First-principles data

Crystal  Symmetry  Theory  Remark  Result
Al1 Cu6 La2  P-3m1, #164  LDA  -  D(E) averaged from about 0.2 eV below to about 0.2 eV above EF 0.549 states/eV per atom
ErSb2O4Cl  P4/mmm  PBEsol  -  volume per atom 15.1 Å3/atom
Ca2 Co4 Si3 Ta1  P-4m2, #115  SevenNet-0 (machine-learned potential)  -  volume per atom 15.7 Å3/atom
ZrVFe3Co  R3m  r2SCAN  doubtful  computed band-gap energy 0.00 eV